First-principles data

* monoclinic V2AgKO6 (space group C2/c): r²SCAN computed band gap 2.3 eV
* BaZn2(AsO4)2 (space group C2/c): r²SCAN bulk modulus 52 GPa
* triclinic Li3Cu(C6H4O3N)4·4H2O (space group P1): the Bethe-Salpeter equation (on r²SCAN's bands) binding energy of the lowest singlet exciton by the Bethe-Salpeter equation 1.397 eV, height of the first bright exciton above the lowest singlet 408 meV, separation of the lowest singlet from the first that isn't dark 96 meV, total oscillator strength of the first bright exciton 0.12 per nm³, best-polarised oscillator strength of the first bright exciton 0.4 per nm³, height of the lowest singlet exciton above the lowest triplet 217.1 meV
* monoclinic Ga2Ge2O7 (space group C2/c): r²SCAN magnetic moment 0.0 μB/atom
* orthorhombic WTi3N6 (space group Fdd2): r²SCAN volume 11 Å³/atom
* HfTi2Nb2C4As (space group R-3m): r²SCAN formation energy -0.9 eV/atom
* trigonal Ti3Sc2RbN6 (space group P3m1): r²SCAN shear modulus 118 GPa, Young's modulus 293 GPa
* rhombohedral LuInB2O6 (space group R-3), neutral Va_O center, oxygen chemical potential at its upper limit: r²SCAN formation energy 6.1 eV